Q: What does DD-r²SCAN give for a Zr substitutional on Sc complexed with a N substitutional on O in cubic Sc2O3 (in its lowest form at each charge) (remark: not checked against measurements)?
A: The relaxation volume (charge 0) is 3.6 Å³, the slope of the formation energy with tensile biaxial strain in the (001) plane (charge 0, minimum over orientations) is -52 meV/%, the slope of the formation energy with tensile biaxial strain in the (001) plane (charge 0, maximum over orientations) is -43 meV/%, the slope of the formation energy with tensile strain under uniaxial stress along [110] (charge 0, minimum over orientations) is -31 meV/% and the slope of the formation energy with tensile strain under uniaxial stress along [110] (charge 0, maximum over orientations) is -8 meV/%.